DFT results

the study of a defect (r²SCAN+rVV10, against HSE06's band edges) gives V(S) in monoclinic Bi3SbS6 [P2_1/m, #11] an E_f(defect) at EF = (EV + EC)/2 for the most favorable chemical potentials of 0.33 eV.
r2SCAN gives hexagonal Ta2Ni3Ga [P6_3/mmc, #194] a density of 12.73 g/cm3, an energy relative to the most stable decomposition products of 32 meV/atom, a cohesive energy per atom of 5.79 eV per atom and an electronic DOS g(EF) of 0.97 per eV per atom.
r2SCAN predicts that RbKSiO3 [C2/m] has a shear modulus G of 17 GPa and a Young's modulus E of 44 GPa.
r2SCAN gives the (22-43) surface of Li6Pd2Si [R-3m] a work function Φ of 3.16 eV.